{"compound": "Ru", "space_group": "P63/mmc", "system": "cleavage through a sheet of Co on Ru sites in the (0001) plane, 15.79 Co per nm² or 1 per primitive cell of the plane, neutral cell, cut between atomic planes 2.13 Å apart", "method": "PBEsol on rescaled r²SCAN geometries", "remark": "not checked against measurements", "relaxed work of separation (both faces together) [J/m²]": 5.48}
{"compound": "amorphous Zr2Al2O7 network", "system": "reaction Zr-O + H2 → Zr-H + H-O of one molecule with one Zr-O bond, single reaction site picked for a low TS: breaking bond 2.23 Å, first shell of attacked Zr 7 O, first shell of leaving O 3 Zr, angles to the bond at leaving atom 87° and 146°", "method": "PBE0-D3(BJ) on r²SCAN+rVV10 geometries", "remark": "the same calculation in r2SCAN+rVV10 missed its lab check on reaction energies; a learned potential made the glass; other bonds change too; the search is unsure in glasses with a metal", "reaction energy (from the free gas and the empty glass, negative if favourable) [eV]": 0.59}